According to r²SCAN, Cs replacing Rb in vacancy-ordered double perovskite PtRb2Cl6 in Fm-3m (1 of 8 replaced) has a lattice constant a of 10.03 Å, an average of the 12 shortest interatomic distances from the doping site of 3.598 Å and a change in cell volume per atom of 1.361 %. According to r²SCAN, Te replacing Se in Sc4Sb3Se in Pmm2 (1 of 4 replaced) has a lattice constant a of 4.110 Å, a b lattice parameter of 6.832 Å, a c lattice constant of 7.136 Å, an average of the 6 shortest interatomic distances from the doping site of 2.987 Å and a change in cell volume per atom of 1.204 %. At the r²SCAN level, RhFeBaP2 in I-4m2 shows a lattice constant a of 3.875 Å and a c lattice constant of 12.59 Å. According to r²SCAN, AlIr4Ta3 in P4/mmm has a lattice constant a of 2.887 Å, a c lattice constant of 14.67 Å, a crystallographic density D_x of 18.18 g/cc, a nearest-neighbor distance averaged over all atoms of 2.714 Å and an average nearest-neighbor distance around Ir (CN = 13) of 2.847 Å. According to PBEsol, Gd replacing Ba in cubic SnBaO3 in Pm-3m (12.5% Gd doping) has a lattice constant a of 4.129 Å, an average of the 12 shortest interatomic distances from the doping site of 2.814 Å and a change in cell volume per atom of 0.539 %. At the r²SCAN level, ZnSiO3 in Ibam shows a lattice constant a of 9.361 Å, a b lattice parameter of 10.87 Å and a c lattice constant of 5.475 Å. At the r²SCAN level, Zn replacing Pt in Al3Pt2 in P-3m1 (3.57% Zn doping) shows a lattice constant a of 4.216 Å, a c lattice constant of 5.186 Å, an average of the 11 shortest interatomic distances from the doping site of 2.734 Å and a change in cell volume per atom of 0.143 %. At the HSE06 level, AlHg2AgS4 in I-42m shows a lattice constant a of 5.843 Å, a c lattice constant of 11.07 Å, a crystallographic density D_x of 5.839 g/cc, a nearest-neighbor distance averaged over all atoms of 2.379 Å and a shortest interatomic distance d_min of 2.266 Å. At the r²SCAN level, PbGaZn2Sr in Fmm2 shows a lattice constant a of 6.309 Å, a b lattice parameter of 6.315 Å, a c lattice constant of 11.59 Å, a crystallographic density D_x of 7.123 g/cc, a nearest-neighbor distance averaged over all atoms of 2.788 Å and an average nearest-neighbor distance around Pb (CN = 5) of 2.815 Å. According to r²SCAN, AuTi4C2As in P-6m2 has a lattice constant a of 3.132 Å, a c lattice constant of 12.78 Å, a crystallographic density D_x of 7.456 g/cc, a nearest-neighbor distance averaged over all atoms of 2.288 Å and a shortest interatomic distance d_min of 2.135 Å. According to r²SCAN, AlHf4P in P4/mcc has a lattice constant a of 6.543 Å and a c lattice constant of 5.279 Å. At the r²SCAN level, Cu2Mg2Ba3Sb4 in P-3m1 shows a lattice constant a of 4.680 Å and a c lattice constant of 17.76 Å.